compound & symmetry & case & functional & result & lab value \\
\hline
Ba$_{2}$ZrTiO$_{6}$ & P4/mmm & under uniaxial strain of -2% in the [110] direction & PBEsol & strain energy 5.146 meV atom⁻¹; longitudinal stress in uniaxial tension (+) or compression (−) -6.120 GPa & - \\
HfSiN$_{2}$O & Cm & fixed GeSiN$_{2}$O cell & HSE06 & calculated energy band gap 4.53 eV & - \\
rhombohedral KNbO3 & R3m & +2% uniaxial strain along [0001], other dimensions held & GW (G₀W₀@PBE) & calculated minimum vertical band gap 5.016 eV & - \\
h-BN & - & at 1 GPa & HSE06@PBE & calculated energy band gap 4.66 eV & BN (hexagonal, P63/mmc) at ambient pressure: band gap 6.4 eV (approximate) \\
AlI & C2/m & - & rev-vdW-DF2 & volumetric mass density 4.074 g/cm³; ⟨d$_{NN}$⟩ 2.774 Å; lattice parameter along the a axis 14.02 Å; lattice constant b 3.888 Å; c 18.84 Å; conventional unit-cell parameter β 102.2 ° & - \\
Mg2SnGeO6 & R3 & - & PBE & electron band mass 0.32 m0 & - \\
LiScAlNbO6 & Pm & - & MACE-MPA-0+D3(BJ) (machine-learned potential) & bulk elastic modulus 100 GPa & - \\
SnGe$_{3}$Si$_{2}$N$_{8}$ & Pm & under uniaxial strain of -1.5% in the [100] direction & PBE & electron band mass 0.30 m0 & - \\